Computed values

Ba4SbBr5 (space group C2/m), (110) surface, 19.0 Å film by r2SCAN => surface energy 0.33 J/m²
TiIn (space group Pmma), (110) surface, 10.2 Å film by PET-OMat-S (machine-learned potential) => surface energy 1.16 J/m²
cubic RhPS (space group P213) by PBEsol => formation energy -0.83 eV per atom
SbTeCl, point defect Te_Cl (q = 0) in a sheet, 36 atoms/cell by HSE06+D3(BJ) (remark: doubtful) => ionization energy 5.45 eV
hexagonal Sc4InGeC2 (space group P-6m2), point defect Ge_i (q = 0), 32 atoms/cell by r2SCAN => density of states within about 0.4 eV of the Fermi level 0.318 states/eV per atom
Ta4NbW5 (space group Cmmm) by HSE06 (remark: doubtful) => energy of mixing from Ta2W3 and Ta2Nb3 in the I4/mmm structure 12.22 meV/atom
tetragonal Fe2PtPdSi2 (space group P4mm), point defect Os_Fe, site fraction 1/8 by BEEF-vdW => density of states within about 0.4 eV of the Fermi level 0.607 states/eV per atom, spin polarisation near the Fermi level -61.14 %, net spin moment of the cell 14.43 μB, largest spin moment on one atom 2.143 μB
tetragonal Ba4Mg3Zn (space group P4/mmm), point defect Ga_Zn, site fraction 1/4 by HSE06 => density of states within about 0.4 eV of the Fermi level 0.782 states/eV per atom
SrCO3 (space group P21/m) by PBEsol => electron effective mass 1.29 electron masses
hexagonal Mg2NiSi (space group P63/mmc), (10-10) face, 7.1 Å slab by PBEsol => density of states within about 0.4 eV of the Fermi level 0.460 states/eV per atom
tetragonal Ti5In2Sb (space group I4/mmm), point defect v_Sb (q = 0), 32 atoms/cell by r2SCAN => density of states within about 0.4 eV of the Fermi level 0.985 states/eV per atom
monoclinic NbTi3O8 (space group C2/m) by r2SCAN (remark: doubtful: the average over energy may be far from the value at the Fermi level itself, and can even change the other way) => density of states within about 0.4 eV of the Fermi level 0.488 states/eV per atom
Na4OI2 (space group I4/mmm) by r2SCAN => formation energy -1.52 eV per atom
monoclinic V11Fe (space group C2/m), point defect Va_V (q = 0) (site 2 of 5), Fe-rich case, periodic cell with 24 atoms by PET-OMat-S (machine-learned potential) => formation energy 2.57 eV
Ba3SrCu2O6 (space group C2) by MACE-MPA-0 (machine-learned potential) => formation energy -2.09 eV per atom
tetragonal Mg3Au2In (space group P4/mmm) by PBEsol => bulk modulus 67 GPa
hexagonal SrCaCu4Al6 (space group P6/mmm) by SCAN (remark: doubtful: it includes the strain energy of another functional's geometry) => energy of mixing from SrCu2Al3 and CaCu2Al3 in the P6/mmm structure 3.469 meV/atom
cubic Li3MnPt4Sn4 (space group P-43m) by PBEsol (remark: not the ground state) => magnetic moment 0.30 μB per atom
L12 Ni3Fe, point defect In_Ni, with 16.7% indium by MS-PBEl => density of states within about 0.4 eV of the Fermi level 0.847 states/eV per atom, spin polarisation near the Fermi level -63.17 %, net spin moment of the cell 9.21 μB, largest spin moment on one atom 2.981 μB
trigonal Sn7Ge4Si (space group P3m1), point defect v_Ge (q = 0) (site 3 of 4), 36 atoms/cell by HSE06 => density of states within about 0.4 eV of the Fermi level 0.185 states/eV per atom
tetragonal Al2SiS (space group I-42d), (110) face, 7.8 Å slab by HSE06 => mean distance to the nearest neighbour 2.365 Å, distance between the film's outermost nuclei 6.661 Å, shortest distance between two atoms 2.321 Å
orthorhombic Mg2Y2Cu (space group Ibam), (010) face, 13.5 Å slab by r2SCAN+D3(BJ)+SOC (remark: doubtful: it includes the strain energy of another functional's geometry) => surface energy 1.18 J/m²
tetragonal Sr3Ga2O6 (space group I4/mmm), (101) face, 7.6 Å slab by r2SCAN => surface energy 0.93 J/m²
hexagonal Sc3Cu3SiGe2 (space group P-62m) by PBEsol (remark: without LO-TO splitting) => highest zone-center phonon 312 cm⁻¹
Ta3Pd (space group Cmmm) by HSE12s => calculated band gap 0.00 eV
TiZnGa (space group P-6m2), (11-20) surface, 12.5 Å film by rev-vdW-DF2 => density of states within about 0.2 eV of the Fermi level 0.593 states/eV per atom
monoclinic Ag2Zn2TeO6 (space group C2/m) by r2SCAN => mean distance from Zn to its 6 nearest neighbours 2.122 Å
tetragonal Hf3Ge2 (space group P4/mbm), point defect Ru_Hf (6-fold site), site fraction 1/18 by LDA => density of states within about 0.4 eV of the Fermi level 0.635 states/eV per atom
triclinic Fe2Sn13 (space group P-1), (100) face, 13.6 Å slab by r2SCAN => density of states within about 0.2 eV of the Fermi level 0.427 states/eV per atom
tetragonal Sr2CaAg2 (space group P4/mbm), point defect Ag_Ca (q = 0), 30 atoms/cell by r2SCAN => mean outward shift of the defect site's first shell of neighbours 0.079 Å, largest shift of a host atom 0.201 Å
monoclinic PdNiSn4 (space group P21/c), (010) face, 10.4 Å slab by r2SCAN+rVV10 (remark: doubtful: the cells may differ in a second way, such as a distortion that only some of them made, so their differences needn't come from the stated change) => density of states within about 0.2 eV of the Fermi level 0.363 states/eV per atom
tetragonal Hf4NiSi (space group I422), point defect v_Hf (q = 0), 24 atoms/cell by HSE06 => density of states within about 0.4 eV of the Fermi level 0.717 states/eV per atom